Simulation summary

Compound; Case; Method; Remark; Result
gas-phase reaction SnCl3(OSiH3) → SnCl2(OSiH3) + Cl; -; r2SCAN-D4//PBE0-D3(BJ); -; bond dissociation energy at 298 K (as an enthalpy) 344.2 kJ/mol
clean NiSi(010) surface (indexed in Pnma with b as the shortest axis); N atom (bonded to O and Co, and to Si and Ni of the surface) of intact adsorbed Co(CO)3(NO), coverage 0.89 per nm²; PBEsol ΔSCF on r2SCAN+rVV10 geometries; "not checked against measurements; the thin slab distorts; the surface is metastable, as it has a lower form; partly dissociated, with a bond stretched by over 18%; a bond of the surface opens"; N 1s BE shift (adsorbate-free surface WF added, ref. N bound to O and Co in Co(CO)3(NO) gas) -4.98 eV
α-cristobalite SiO2(101) with 4.9 single silanols per nm²; "Hf atom (in C2H7HfO3Zn; bonded to 3 O, and to 2 O of the surface) of the adsorbed product of the step Hf-O-H* + ZnEt2 → Hf-O-ZnEt* + C2H6 (earlier: HfCl4 binds at O-H and loses Cl as HCl, then H2O replaces the grafted group's Cl with OH, releasing HCl (three times)), coverage 0.61 per nm²"; r2SCAN+rVV10; the product may have lower forms; "distance from Hf to its nearest bonded O neighbour 1.96 angstrom; maximum Hf–O bond length 2.00 angstrom; minimum adsorbate–substrate bond length d(Hf–O) 1.94 angstrom; Hf-O bond length to surface (max) 2.34 angstrom; Δz above the uppermost heavy atom of the adsorbate-free surface 1.1 angstrom"
zinc blende Al0.75Sc0.25N with O on 6.25% of the anion sites and compensating vacancies on 2.08% of the cation sites; stress-free, one quasi-random Al35Sc12N45O3 cell; r2SCAN+rVV10; -; volume per cation site 22.60 Å³
amorphous InGaZnO_x (In/Ga/Zn molar ratio 1/2/1); "Ga atom (bonded to 4 O; 3.68 Å from the defect) at interstitial H (charge +1; as a hydroxyl; nearest metals Zn at 2.4 Å, Zn at 2.5 Å, Zn at 2.7 Å, Ga at 3.1 Å and Ga at 3.1 Å)"; r2SCAN meta-GGA; "such values missed their lab check; a learned potential made the glass"; "⁷¹Ga quadrupolar coupling constant C_Q 9.2 MHz; asymmetry ηQ of the quadrupole coupling tensor 0.60"
amorphous indium zinc oxide with an atomic In:Zn ratio of 2:1; "In atom (neighbours O at 2.13, 2.16, 2.18, 2.27, 2.28 and 2.31 Å; nearest metal Zn at 3.08 Å; 5.89 Å from the defect) at an O vacancy (charge +1; the missing O was bonded to 2 In and 1 Zn; nearest metals Zn at 2.0 Å, In at 2.0 Å, In at 2.0 Å, In at 3.6 Å and Zn at 3.6 Å)"; HSE06 on r2SCAN geometries; "not checked against measurements; a learned potential made the glass; the structure isn't a minimum in HSE06; it may ionize in a larger cell; this method's Ga and In couplings were 30 to 70% too small in two measured radicals; the isotropic part lacks core polarization; this form is never the stable one in HSE06"; "¹¹⁵In hyperfine tensor average (Axx + Ayy + Azz)/3 49.7 MHz; ¹¹⁵In hyperfine coupling tensor principal component (smallest in magnitude) 47.8 MHz; ¹¹⁵In hyperfine coupling tensor principal component (intermediate in magnitude) 48.0 MHz; largest-magnitude principal value of the ¹¹⁵In hyperfine tensor 53.3 MHz"
amorphous In2O3; "O atom (bonded to 4 In; 3.49 Å from the defect) at an O vacancy (charge +2; the missing O was bonded to 3 In; nearest metals In at 2.4 Å, In at 2.6 Å, In at 2.8 Å, In at 3.8 Å and In at 3.9 Å)"; HSE06 on r2SCAN geometries; "such values missed their lab check; a learned potential made the glass"; ¹⁷O quadrupolar coupling constant C_Q -2.22 MHz
F⁻ formation from gaseous RuO3F by electron-induced ion-pair dissociation, leaving RuO3⁺; -; PBE0-D3(BJ)//ωB97X-D3(BJ); "not checked against measurements; the double hybrid and the other functionals disagree"; 0 K thermochemical threshold energy 10.73 eV